DFT results

| Compound | Space group | Method | Result |
|---|---|---|---|
| Ta4C2N | R-3m | DFT-r2SCAN | resistivity times mean free path along worst axis 30.2 ×10⁻¹⁶ Ω m² |
| ReF5 | C2/c | DFT-HSE06 | sizes of the largest moments within atomic spheres (Re) 0.88 μB |
| ZnIBr | Ima2, orthorhombic | r2SCAN+rVV10 | field gradient Vzz (Zn) -0.81 ×10²¹ V/m²; field gradient's asymmetry (Zn) 0.73; quadrupole coupling size (Zn) 2.40 MHz; highest NQR line (Zn) 0.665 MHz; field gradient Vzz (I) -39.3 ×10²¹ V/m²; field gradient's asymmetry (I) 0.19 |
| IrRu2YC | P4/mmm, tetragonal | DFT-r2SCAN | states at Fermi level with spin-orbit coupling 0.33 per eV per atom; cohesive energy with spin-orbit coupling 6.35 eV/atom |
| BiGa2Sc8 | C2/m, monoclinic | DFT-r2SCAN | bulk modulus 66 GPa |
| AuPd4La2P3 | P-4m2, tetragonal | DFT-r2SCAN | density 8.83 g/cm³ |
| GaAl3 | Pmmm | DFT-r2SCAN | states at the Fermi level per eV per atom of its element (Ga 4s) 0.13; states at the Fermi level per eV per atom of its element (Ga 4p) 0.22; states at the Fermi level per eV per atom of its element (Al 3p) 0.23 |
| Hf5Rb4O12 | P-3m1, trigonal | DFT-r2SCAN | electron mass (in the ab plane) 1.6 m_e; electron mass (along c) 1.5 m_e |
| LaSbO | I4/mmm, tetragonal | DFT-r2SCAN | colour CIELAB (L*) 75; colour CIELAB (a*) 12; colour CIELAB (b*) 9; colour CIELAB (C*) 15 |
| CrFe2AlC | P4/mmm | DFT-r2SCAN | resistivity times mean free path along worst axis 20.5 ×10⁻¹⁶ Ω m²; spin polarisation of current -16 % |
| CsMnInCl4 | P21/m | r2SCAN+U+rVV10 | nearest neighbours (Mn–Cl) 2.33 Å; nearest neighbours (In–Cl) 2.91 Å; nearest neighbours (Cs–Cl) 3.40 Å |
| CrLu2H6 | Fm-3m, cubic | DFT-r2SCAN | mean Bader charge (Lu) 1.78 e; mean Bader charge (Cr) 0.31 e; mean Bader charge (H) -0.64 e |